First-principles data

[PBE0-D3(BJ)/SMD//B3LYP-D4] the aqueous oxidation of the Si-H bond of Si(GeH3)3-H (a cluster model of SiGe) by H2O2 with HCl, 3 further explicit waters, etchant at 1 mol/L, its parts already together, one-step oxidation (remark: this method missed its lab check): Gibbs free energy of association of the separated reactants into the reactant complex at 25 °C = 22.3 kJ/mol, relative Gibbs energy of the TS referenced to separated reactants (Si-O forms, H-O forms, Si-H breaks, O-O breaks, H transfers, 25 °C) = 115.4 kJ/mol, product-complex free energy at 25 °C, referenced to the free reactants = -393.6 kJ/mol
[r2SCAN+rVV10] F-covered anatase TiO2(101) surface with 5.2 nm⁻² terminal and 5.2 nm⁻² bridging F, C atom (bonded to 3 H and C) of intact adsorbed acetic acid, at a coverage of 0.86/nm²: r(C-H) = 1.09 Å, C–C bond length = 1.48 Å, height h above the top non-H atom of the adsorbate-free slab = 1.8 Å
[r2SCAN meta-GGA] amorphous In-Ga-O with In:Ga = 1:2, In atom (neighbours O at 2.06, 2.12, 2.13 and 2.31 Å; nearest metal Ga at 3.11 Å; 2.02 Å from the defect) with the most spin in its sphere at an O vacancy (charge +1; the missing O was bonded to 1 In and 2 Ga; nearest metals Ga at 2.0 Å, In at 2.0 Å, Ga at 2.5 Å, Ga at 3.0 Å and Ga at 3.4 Å) (remark: not checked against measurements; a learned potential made the glass; this method's Ga and In couplings were 30 to 70% too small in two measured radicals; the isotropic part lacks core polarization; this form is never the stable one in HSE06): isotropic hyperfine constant A_iso of ¹¹⁵In = 3356 MHz, ¹¹⁵In hyperfine coupling tensor principal component (smallest in magnitude) = 3270 MHz, ¹¹⁵In A-tensor principal value (middle by absolute value) = 3277 MHz, principal value of A(¹¹⁵In) with the largest magnitude = 3520 MHz
[r2SCAN meta-GGA] interstitial C atom close to the interface between Al2O3 and 4H-SiC(0001), Al2O3/4H-SiC interface #2 (C-face, (000-1)), 4.4 Å on the amorphous Al2O3 side, neighbours 1 Al + 2 O for q = +2 and 3 Al + 1 O for q = -2 (remark: one site in one model; shallow levels aren't counted; includes a wider rearrangement of the stack; the defect moves or rebonds away from this site): equilibrium charge state for E_F = E_VBM of 4H-SiC = 2 e, stable charge q for a Fermi energy at the 4H-SiC conduction-band edge = -2 e
[r2SCAN+rVV10] single layer of Ga2Te3 adopting an α-In2Se3-type lattice, polar initial geometry, 4-coordinated metal lower and 6-coordinated metal upper, then relaxed (remark: not checked against measurements; the polar form is unstable; another form is lower than the polar one): computed E_g = 0.41 eV
[rev-vdW-DF2] 3-atom Mo cluster on the clean buckled-dimer Si(100)-p(2×2) surface, putative global minimum, unreacted with the surface (remark: the same calculation in r2SCAN+rVV10 missed its lab check; may include a change of the surface itself; an atom lies within the surface; the intact adatom is only metastable; rests on an intact structure that is metastable against reacting with the surface): average adatom–adatom binding energy per atom of the cluster, isolated-adatom reference (positive = attractive) = 0.34 eV, dissociation energy for loss of one atom as an isolated adatom = 0.77 eV
[binary-encounter-Bethe (BEB) theory on G0W0 levels//ωB97X-D3(BJ)] gaseous SiH3(iPr-amd), name: (N,N'-diisopropylacetamidinato)silane (remark: not checked against measurements): electron impact energy at maximum σ_ion = 72 eV
[r2SCAN ΔSCF] non-crystalline In–Ga–Zn oxide with [In]:[Ga]:[Zn] = 1:4:1, O atom (neighbours Ga at 1.82 Å (which has 3 O), Ga at 1.86 Å (5 O), Zn at 2.02 Å (5 O); 2.86 Å from the defect) at interstitial H (charge -1; as H on metal; nearest metals Ga at 1.6 Å, Zn at 1.8 Å, Ga at 2.8 Å, Ga at 2.9 Å and In at 3.1 Å) (remark: not checked against measurements; a learned potential made the glass; usually not the lowest form at this charge; includes a lasting rearrangement of the glass; without the cell's charged background, about 0.2 eV higher per unit of positive charge): E_B(O 1s) − ⟨E_B(O 1s, defect-free film)⟩ = -0.57 eV
[rev-vdW-DF2] cluster of 4 Nb atoms on freestanding single-layer MoS2 with one S vacancy per 16 top-layer S sites, putative global minimum, unreacted with the surface (remark: the same calculation in r2SCAN+rVV10 missed its lab check; rests on an intact structure that is metastable against reacting with the surface; the program warned about an electronic state; the flat form isn't level): mean adsorption energy per atom relative to free atoms (positive = exothermic) = 5.49 eV
[r2SCAN meta-GGA] alpha-gallium nitride, lithium dopant on a gallium site complexed with a boron dopant on a gallium site, charge -2, C1 symmetry, local vibrational mode: the 3rd highest of 8 found about its light atoms, in a phonon gap (remark: its lab check passed, but had no case like this; further local modes may be missing): ¹¹B→¹⁰B isotope shift of the harmonic frequency for the defect's B atom = 6.9 cm-1
[PBEsol on HSE06 geometries] 4H-SiC(11-20) with an overlayer of SiO2, C vacancy (charge 0; 0.8 Å into the 4H-SiC from the interface; nearest its centre are O at 0.4 Å, Si at 1.7 Å and Si at 1.9 Å) in a stack (remark: atoms' shifts narrowly missed their lab check; one small model of the interface; atoms move off their sites): defect-induced C 1s BE shift without final-state effects (one atom 3.1 Å from the defect center, higher signed value of the 2 site types there) = 0.00 eV, mean defect-induced chemical shift of the carbon 1s binding energy (initial state, 2 atoms at 3.2 Å from the defect centre) = 0.15 eV, initial-state Si 2p BE with the defect minus that without it, for one atom 3.2 Å from the defect center = -0.31 eV
[DFT (PBEsol)] Pd adatom at a close-packed Cu(100) step (remark: the same calculation in r2SCAN+rVV10 missed its lab check on metal adatoms): atomic adsorption energy at the ascending step edge, relative to the free atom (negative if bound) = -4.405 eV
[one-shot HSE06 on r2SCAN+rVV10 orbitals and geometries] freestanding (001)-oriented ZrO2 thin film 6 cation layers thick, cut from the ferroelectric orthorhombic Pca2_1 phase, c polar, 53 Å² 1×2 cell, 2 × (OH⁻ on the P+ surface, H⁺ on the P− surface), 2 La replacing Zr in the outermost cation layer at P−, 1 oxygen vacancy per cell (remark: the same calculation in r2SCAN+rVV10 missed its lab check; the doped film is only metastable with the dopants in the middle; includes a rearrangement of a face with the dopants in the middle): energy of segregation from the slab's innermost layers (negative when energetically favourable) = -0.796 eV per La
[r2SCAN+rVV10] clean (111) surface of Pt, reaction C5H5* → C5H4* + H* (ligand's decomposition on a metal; following CpH → C5H5* + H), 1.07 nm² supercell (remark: its electronic state is in doubt): activation energy = 1.41 eV, backward reaction barrier = 0.46 eV
[rev-vdW-DF2] Ir(cyclo[C(CH2)CHCHCHCH])(cod) adsorbed on Ir(100), cod: 1,5-cyclooctadiene (remark: an adsorbate's ring lies on the surface, and has nearly left its metal): minimum Ir(ads)-Ir(surf) bond distance = 2.65 Å, minimum adsorbate–surface C–Ir distance = 2.12 Å, minimum adsorbate–surface H–Ir distance = 1.91 Å, longest Ir–C bond in the adsorbed species = 2.21 Å, d_max(C-C) within the adsorbate = 1.54 Å, d_C–H of the adsorbed species = 1.20 Å
[rev-vdW-DF2] bare hexagonal La2O3(0001), ordered monolayer of the sulfonic acid C12H26O3S (R-SO3H → RSO3* + H*, R = dodecyl, H* on a surface anion), coverage 3.74 molecules nm⁻², 2 per surface cell (remark: not checked against measurements; includes a rearrangement of the surface): SAM formation energy per molecule vs the unfunctionalized surface and gas-phase precursor (negative if exothermic) = -3.71 eV, grafting energy per unit area from the vapour onto the ungrafted surface (negative = favourable) = -13.9 eV/nm²